Simulation summary

Task: estimate the r2SCAN result for the (110) surface plane of TlAgZn2As2Se6 in I222 (remark: may be polar).
Answer: surface energy 0.42 J/m2